Calculated properties

r²SCAN+rVV10 gives Hg_{In} (site 2 of 3) in AlGa₄In₃N₈ (R3m) (1 in every 9 substituted) a substitutional energy of 3.36 eV.
GGA-PBEsol predicts that Co₄RbKSe₄ (Cmmm) has a mean bond length at the K site for 20-fold coordination of 3.646 Å.
r²SCAN+D4 gives Bi_{Se} (site 4 of 4) in Cd₂MgSSe₂ (Cm) (1 in every 12 substituted) a net magnetic moment of the simulation cell (spin only) of 1 μ_B and a maximum local spin moment of 0.296 μ_B.
HSE06 hybrid DFT gives the (100) surface of Na2InGaSe4 (I-4) (10.1 Å film) a computed band gap of 2.45 eV.
BEEF-vdW predicts that the (110) surface of BaCaZn (P4/nmm) (8.1 Å film) (remark: doubtful: it includes the strain energy of another functional's geometry) has a γ_surf of 0.44 J m⁻².
MACE-MPA-0 (machine-learned potential) gives NbTaSc₂O₈ (Immm) (remark: doubtful: the cell and its end members may not have kept one structure) an enthalpy of mixing ΔH_mix from the Cmmm end members ScTaO₄ and ScNbO₄ of -0.721 meV per atom.
HSE06 hybrid DFT predicts that v_{Ba}⁰ (12-fold site) in V₂Ba₂O₅ (P4/mmm) (periodic cell with 36 atoms) has a mean density of states in a window of roughly ±0.4 eV centred on E_F of 0.135 states/eV per atom, a spin polarization around the Fermi energy of 79.51 %, a net magnetic moment of the simulation cell (spin only) of 13.82 μ_B and a maximum local spin moment of 1.339 μ_B.
GGA-PBEsol predicts that Ti4Nb2CN5 (C2/m) has a minimum optical phonon frequency ω_min at the Γ point (imaginary modes negative) of 149.5 cm^-1.